First-principles data

formula & case & method & remark & thermochemical threshold E$_{th}$(0 K) [eV] \\
\hline
formation of the HfO⁺/O⁻ ion pair in electron collisions with free HfO$_2$ molecules & - & r²SCAN-D4//ωB97X-D3(BJ) & not checked against measurements & 12.11 \\
gas-phase dissociative electron attachment e⁻ + SnH(NMe2) → SnH⁻ + NMe2 & - & PBE0-D3(BJ)//ωB97X-D3(BJ) & not checked against measurements & 1.39 \\
gas-phase electron-impact dissociative ionization e + Ge(NCO)$_4$ → Ge(NCO)$_3$⁺ + NCO + 2e & - & r²SCAN-D4//ωB97X-D3(BJ) & not checked against measurements & 12.08 \\
gas-phase dissociative electron attachment e⁻ + GeMeBr → GeMe⁻ + Br & - & ωB97M-V//ωB97X-D3(BJ) & not checked against measurements & 2.79 \\
the gas-phase dissociative ionization e⁻ + AlF3(thf) → AlF3 + THF⁺ + 2 e⁻ & thf: tetrahydrofuran & ωB97M-V//ωB97X-D3(BJ) & not checked against measurements & 10.89 \\
the gas-phase dissociative ionization e⁻ + HfCp(OH)3 → HfCp(OH)2 + OH⁺ + 2 e⁻ & - & r²SCAN-D4//ωB97X-D3(BJ) & not checked against measurements & 18.23 \\
gas-phase electron-impact dissociative ionization CrI$_2$ + e⁻ → I⁺ + CrI + 2e⁻ & - & CCSD(T)//ωB97X-D3(BJ) & not checked against measurements; includes a large, rough spin-orbit shift & 12.76 \\
gas-phase electron–MoCl(NH$_2$) collision process yielding the Mo(NH$_2$)⁺ fragment ion, a neutral Cl atom and 2 free electrons & - & PBE0-D3(BJ)//ωB97X-D3(BJ) & not checked against measurements & 11.19 \\
the gas-phase dissociative ionization e⁻ + GeFBr3 → GeFBr2⁺ + Br + 2 e⁻ & - & ωB97M-V//ωB97X-D3(BJ) & not checked against measurements & 11.63 \\
gas-phase dissociative electron attachment e⁻ + 4-NCC6H4NH2 → C7H4N⁻ (SMILES N#Cc1cc[c]cc1) + NH2 & parent molecule: 4-aminobenzonitrile & CCSD(T)//ωB97X-D3(BJ) & not checked against measurements & 2.69 \\
gas-phase dissociative ionization e⁻ + BCl3(thf) → BCl2(thf) + Cl⁺ + 2 e⁻ & thf: tetrahydrofuran & r²SCAN-D4//ωB97X-D3(BJ) & not checked against measurements & 17.84 \\
dissociative electron capture by LiI to give Li + I⁻ in the gas phase & - & B2GP-PLYP-D3(BJ)//ωB97X-D3(BJ) & not checked against measurements & 0.54 \\
gas-phase dissociative electron attachment e⁻ + Nb(NtBu)(NEt2)2 → Nb(NtBu)(NEt2)⁻ + NEt2 & - & ωB97M-V//ωB97X-D3(BJ) & not checked against measurements; a ground state's spin is unsure; spin-contaminated & 3.15 \\
gas-phase dissociative electron attachment e⁻ + c-C4H2F4 → C4H2F3 (SMILES F[C]1C=CC1(F)F) + F⁻ & parent molecule: 3,3,4,4-tetrafluorocyclobutene & ωB97M-V//ωB97X-D3(BJ) & not checked against measurements & 1.58 \\
the gas-phase dissociative ionization e⁻ + C6H5I → C6H4I (SMILES Ic1[c]cccc1) + H⁺ + 2 e⁻ & parent molecule: iodobenzene & CCSD(T)//ωB97X-D3(BJ) & - & 18.42 \\
the gas-phase ion-pair formation e⁻ + WHF2 → WF2⁺ + H⁻ + e⁻ & - & PBE0-D3(BJ)//ωB97X-D3(BJ) & not checked against measurements; a ground state's spin is unsure & 10.49 \\
dissociative electron attachment to gas-phase TeO$_3$ yielding TeO$_2$⁻ + O & - & r²SCAN-D4//ωB97X-D3(BJ) & not checked against measurements & -0.26 \\
dissociative electron attachment to gas-phase LaH$_2$(NH$_2$) yielding LaH(NH$_2$)⁻ + H & - & CCSD(T)//ωB97X-D3(BJ) & not checked against measurements & 2.02 \\
the gas-phase ion-pair formation e⁻ + Ru(OH) → Ru⁺ + OH⁻ + e⁻ & - & r²SCAN-D4//ωB97X-D3(BJ) & not checked against measurements; an atom's spin-orbit lowering may be too small & 9.25 \\
the gas-phase dissociative electron attachment e⁻ + CoOF → CoO⁻ + F & - & r²SCAN-D4//ωB97X-D3(BJ) & not checked against measurements; a ground state's spin is unsure & 3.63 \\
gas-phase dissociative ionization e⁻ + InCl(NMe2) → In(NMe2)⁺ + Cl + 2 e⁻ & - & ωB97M-V//ωB97X-D3(BJ) & not checked against measurements & 9.32 \\
gas-phase ion-pair process e⁻ + Mg(SiH$_3$)$_2$ → Mg(SiH$_3$)⁺ + SiH$_3$⁻ + e⁻ & - & CCSD(T)//ωB97X-D3(BJ) & not checked against measurements & 7.62 \\
gas-phase ion-pair formation e⁻ + CF3CF=CHF → CF3CFCF⁺ (rearranged) + H⁻ + e⁻ & parent molecule: (Z)-1,2,3,3,3-pentafluoropropene & CCSD(T)//ωB97X-D3(BJ) & not checked against measurements & 11.82 \\
the gas-phase dissociative electron attachment e⁻ + MoH2F2 → MoH2F + F⁻ & - & ωB97M-V//ωB97X-D3(BJ) & not checked against measurements; a ground state's spin is unsure & 2.03 \\
gas-phase dissociative ionization e⁻ + c-C4H3F5 → C4H2F5⁺ (SMILES FC1[CH]C(F)(F)C1(F)F) (rearranged) + H + 2 e⁻ & parent molecule: 1,1,2,2,3-pentafluorocyclobutane & r²SCAN-D4//ωB97X-D3(BJ) & - & 12.09 \\
gas-phase electron-impact dissociative ionization e + Pt(C$_2$H$_4$)(CO)$_2$ → Pt(CO)$_2$⁺ + C$_2$H$_4$ + 2e & - & r²SCAN-D4//ωB97X-D3(BJ) & not checked against measurements & 10.56 \\
the gas-phase dissociative electron attachment e⁻ + RuS3 → RuS2⁻ + S & - & B2GP-PLYP-D3(BJ)//ωB97X-D3(BJ) & not checked against measurements; the double hybrid and the other functionals disagree; a ground state's spin is unsure & 2.45 \\
gas-phase ion-pair formation e⁻ + NiCpF → NiCp⁺ + F⁻ + e⁻ & - & B2GP-PLYP-D3(BJ)//ωB97X-D3(BJ) & not checked against measurements & 8.69 \\
gas-phase dissociative electron attachment e⁻ + HNEt2 → CH3CH2NHCH2⁻ + CH3 & parent molecule: diethylamine & CCSD(T)//ωB97X-D3(BJ) & not checked against measurements & 3.79 \\
gas-phase ion-pair formation e⁻ + AlMe2Br → AlMe2⁺ + Br⁻ + e⁻ & - & CCSD(T)//ωB97X-D3(BJ) & not checked against measurements & 7.48 \\
gas-phase dissociative electron attachment e⁻ + HfI(NMe2)3 → Hf(NMe2)3 + I⁻ & - & PBE0-D3(BJ)//ωB97X-D3(BJ) & not checked against measurements & 1.29 \\
the gas-phase dissociative ionization e⁻ + MoFCl4 → MoCl4 + F⁺ + 2 e⁻ & - & r²SCAN-D4//ωB97X-D3(BJ) & not checked against measurements & 21.10 \\